DFT results

According to ωB97M(2)//PBE0-D3(BJ), the gas-phase reaction CuCp(py) → CuCp + pyridine (py: pyridine) (remark: this method missed its lab check) has a bond dissociation enthalpy at 298 K of 179.3 kJ/mol.

According to r2SCAN-D4//PBE0-D3(BJ), the gas-phase reaction BaMe2 → BaMe + Me (remark: not checked against measurements) has a bond dissociation enthalpy at 298 K of 184.1 kJ/mol.

At the r2SCAN-D4//PBE0-D3(BJ) level, the gas-phase reaction Cu(OMe) → Cu + OMe (remark: not checked against measurements) shows a bond dissociation enthalpy at 298 K of 242.6 kJ/mol.

According to ωB97M(2)//PBE0-D3(BJ), the gas-phase reaction HfCl(NH2)3 → Hf(NH2)3 + Cl (remark: not checked against measurements) has a bond dissociation enthalpy at 298 K of 530.8 kJ/mol.

At the r2SCAN-D4//PBE0-D3(BJ) level, the gas-phase reaction Fe(C2Me2)(CO)4 → Fe(CO)4 + butyne (C2Me2: 2-butyne, butyne: 2-butyne) (remark: this method missed its lab check; a ground state's spin is unsure) shows a bond dissociation enthalpy at 298 K of 122.6 kJ/mol.

According to CCSD(T)//PBE0-D3(BJ), the gas-phase reaction SeCl(NMe2) → SeCl + NMe2 (remark: not checked against measurements) has a bond dissociation enthalpy at 298 K of 234.2 kJ/mol.

According to ωB97M(2)//PBE0-D3(BJ), the gas-phase reaction YCl2(NHtBu) → YCl2 + NHtBu (remark: not checked against measurements) has a bond dissociation enthalpy at 298 K of 396.7 kJ/mol.

According to ωB97M-V//PBE0-D3(BJ), the gas-phase reaction SiCl2(OMe2) → SiCl2 + Me2O (remark: not checked against measurements) has a bond dissociation enthalpy at 298 K of 65.1 kJ/mol, a Gibbs energy of reaction at 298 K and 1 bar of 20 kJ/mol, a Gibbs energy of reaction at 500 K and 1 bar of -11 kJ/mol and a Gibbs energy of reaction at 700 K and 1 bar of -41 kJ/mol.

According to ωB97M(2)//PBE0-D3(BJ), the gas-phase reaction HfBr(OMe)3 → Hf(OMe)3 + Br (remark: not checked against measurements) has a bond dissociation enthalpy at 298 K of 454.6 kJ/mol.

At the PBE0-D3(BJ) level, the gas-phase reaction TaHCl4 → TaCl4 + H (remark: not checked against measurements) shows a bond dissociation enthalpy at 298 K of 236.8 kJ/mol and a reaction entropy at 298 K and 1 bar of 116 J/(mol K).

At the ωB97M(2)//PBE0-D3(BJ) level, the gas-phase reaction Pd(Me-amd)2 → Pd(Me-amd) + Me-amd (Me-amd: N,N'-dimethylacetamidinato) (remark: not checked against measurements) shows a bond dissociation enthalpy at 298 K of 356.3 kJ/mol.

At the ωB97M-V//PBE0-D3(BJ) level, the gas-phase reaction Hf(NEtMe)4 → Hf(NEtMe)3 + NEtMe (remark: not checked against measurements) shows a bond dissociation enthalpy at 298 K of 398.1 kJ/mol, a Gibbs energy of reaction at 298 K and 1 bar of 337 kJ/mol, a Gibbs energy of reaction at 500 K and 1 bar of 293 kJ/mol and a Gibbs energy of reaction at 700 K and 1 bar of 251 kJ/mol.

At the r2SCAN-D4//PBE0-D3(BJ) level, the gas-phase reaction Ru(thd)2 → Ru(thd) + thd (thd: 2,2,6,6-tetramethyl-3,5-heptanedionato) (remark: not checked against measurements; a ground state's spin is unsure) shows a bond dissociation enthalpy at 298 K of 480.4 kJ/mol.

According to r2SCAN-D4//PBE0-D3(BJ), the gas-phase reaction ZrBr → Zr + Br (remark: not checked against measurements; spin-orbit coupling is treated only roughly; a ground state's spin is unsure) has a bond dissociation enthalpy at 298 K of 433.1 kJ/mol.

At the ωB97M(2)//PBE0-D3(BJ) level, the gas-phase reaction Hf(NMe2) → Hf + NMe2 (remark: not checked against measurements; spin-orbit coupling is treated only roughly) shows a bond dissociation enthalpy at 298 K of 353.1 kJ/mol.

According to PBE0-D3(BJ), the gas-phase reaction CrBr2 → CrBr + Br has a bond dissociation enthalpy at 298 K of 301.8 kJ/mol and a reaction entropy at 298 K and 1 bar of 110 J/(mol K).

At the r2SCAN-D4//PBE0-D3(BJ) level, the gas-phase reaction ZnEt2(SMe2) → ZnEt2 + Me2S (remark: not checked against measurements) shows a bond dissociation enthalpy at 298 K of 31.0 kJ/mol.

At the PBE0-D3(BJ) level, the gas-phase reaction Pt(CO)3(CNMe) → Pt(CO)3 + CNMe (CNMe: methyl isocyanide) (remark: not checked against measurements) shows a bond dissociation enthalpy at 298 K of 79.1 kJ/mol and a reaction entropy at 298 K and 1 bar of 139 J/(mol K).

At the ωB97M-V//PBE0-D3(BJ) level, the gas-phase reaction AsH2Ph → AsH2 + Ph (remark: not checked against measurements) shows a bond dissociation enthalpy at 298 K of 304.3 kJ/mol, a Gibbs energy of reaction at 298 K and 1 bar of 256 kJ/mol, a Gibbs energy of reaction at 500 K and 1 bar of 223 kJ/mol and a Gibbs energy of reaction at 700 K and 1 bar of 189 kJ/mol.

At the CCSD(T)//PBE0-D3(BJ) level, the gas-phase reaction VO(OMe)3 → VO(OMe)2 + OMe (remark: not checked against measurements) shows a bond dissociation enthalpy at 298 K of 369.5 kJ/mol.

According to CCSD(T)//PBE0-D3(BJ), the gas-phase reaction In(OSiMe3)3 → In(OSiMe3)2 + OSiMe3 (remark: not checked against measurements) has a bond dissociation enthalpy at 298 K of 379.3 kJ/mol.

According to ωB97M(2)//PBE0-D3(BJ), the gas-phase reaction AlH2(SMe) → AlH2 + SMe (remark: not checked against measurements) has a bond dissociation enthalpy at 298 K of 382.3 kJ/mol.

According to ωB97M-V//PBE0-D3(BJ), the gas-phase reaction BH3(NMe3) → BH3 + NMe3 (remark: this method missed its lab check) has a bond dissociation enthalpy at 298 K of 154.5 kJ/mol, a Gibbs energy of reaction at 298 K and 1 bar of 107 kJ/mol, a Gibbs energy of reaction at 500 K and 1 bar of 74 kJ/mol and a Gibbs energy of reaction at 700 K and 1 bar of 42 kJ/mol.

At the PBE0-D3(BJ) level, the gas-phase reaction RuCpCl(CO)2 → RuCp(CO)2 + Cl (remark: not checked against measurements) shows a bond dissociation enthalpy at 298 K of 320.4 kJ/mol and a reaction entropy at 298 K and 1 bar of 138 J/(mol K).